DFT results

Formula; Space group; System; Functional; Remark; Result
rhombohedral ZrBi2PbO6; R3, no. 146; R3 order with 20% unlike pairs; DFT-LDA; -; volume per atom 15.3 A^3/atom
monoclinic Mo3WS3Te5; Pm, no. 6; -1.6% biaxial strain in the (001) plane; DFT (PBEsol); -; calculated band gap Eg 0.83 eV
trigonal Nb2Ti3HfN6; P3m1, no. 156; at 4 GPa; DFT (PBEsol); -; relative change in volume ΔV/V0 -1.274 %
orthorhombic TiZrSiGe; Pmm2, no. 25; +1.5% uniaxial strain along [100]; WC; -; calculated band gap Eg 0.00 eV
monoclinic NbHf5C6; C2/m, no. 12; +2.4% biaxial strain in the (001) plane; r2SCAN meta-GGA; -; "average DOS within approximately ±0.4 eV of the Fermi level 0.171 states/eV per atom; strain energy 24.74 meV atom⁻¹; avg. in-plane stress (+ = tension) 13.18 GPa"
YBiTe2; P3m1; +5.4% shear strain between [1-100] and [0001]; PBE+D3(BJ); -; "⟨dNN⟩ 3.022 Å; shortest Te–neighbor distance in the first coordination shell 2.957 Å; maximum first-shell bond length around tellurium 3.370 Å"
monoclinic Al2In4As5Sb; Cm, no. 8; +1% biaxial strain in the (100) plane; HSE06 hybrid DFT; -; calculated minimum direct band gap 0.860 eV
NiZn2V6O18; P-1; -; PBE+U; -; formation energy -2.16 eV/atom
dhcp Ag; -; -; DFT (PBEsol); -; average DOS within approximately ±0.2 eV of the Fermi level 0.273 states/eV per atom
rhombohedral HfZn2SiO6; R3, no. 146; -; vdW-DF; -; formation energy -2.63 eV/atom
orthorhombic Ni2Co3Si10; Immm, no. 71; -; MACE-MPA-0 (machine-learned potential); -; formation energy -0.45 eV/atom
MgZnSnGeO6; R3; -; SevenNet-l3i5 (machine-learned potential); -; formation energy -1.80 eV/atom
hexagonal W2SeTe3; P-6m2, no. 187; -; rev-vdW-DF2; -; calculated minimum direct band gap 0.572 eV
orthorhombic NbTiGe2; Cmmm, no. 65; -1.5% biaxial strain in the (001) plane, other dimensions held; r2SCAN meta-GGA; -; "average DOS within approximately ±0.2 eV of the Fermi level 0.462 states/eV per atom; average band velocity magnitude at EF 4.498 10⁵ m/s; strain energy 7.304 meV atom⁻¹; avg. in-plane stress (+ = tension) -4.707 GPa"
rhombohedral Eu2STe; R-3m, no. 166; -; SCAN; doubtful; "average DOS within approximately ±0.2 eV of the Fermi level 0.500 states/eV per atom; DOS spin polarization near EF 90.83 %"
hexagonal NbNaS2; P6_3/mmc, no. 194; -2.4% biaxial strain in the (10-10) plane; DFT (PBE); without LO-TO splitting; highest optical phonon frequency at Γ 417 cm^-1